Calculated properties

Formula  Symmetry  System  Method  Remark  Electronic density of states near the Fermi level (within about 0.2 eV) [states/eV per atom]
tetragonal TaNb2Mn3  P4/mmm  -  DFT (r2SCAN)  -  0.282
tetragonal Hf2Zr3C2N3(110) slab  I4/mmm  film 4.6 angstroms in thickness  DFT-PBEsol  -  0.383
tetragonal SrAu2Ag2(100) slab  I4/mmm  film 8.3 angstroms in thickness  optB88-vdW  doubtful  0.439
tetragonal SrRhSn(100) slab  P4/nmm  film 6.7 angstroms in thickness  WC  -  0.586